Formula  Theory  Remark  Harmonic free energy of adsorption at 10 Pa (200 °C) [eV]  Harmonic free energy of adsorption at 10 Pa (300 °C) [eV]  Harmonic free energy of adsorption at 10 Pa (400 °C) [eV]
MoF6 adsorbed on Si-terminated tetragonal MoSi2(112)  RPBE//rev-vdW-DF2  the same calculation in rev-vdW-DF2 missed its lab check on binding energies  -0.81  -0.60  -0.38
Si2H6/δ-Ni2Si(100) (Ni-terminated, axes b < a < c)  optB88-vdW//rev-vdW-DF2  the same calculation in rev-vdW-DF2 missed its lab check on binding energies  -1.42  -1.14  -0.86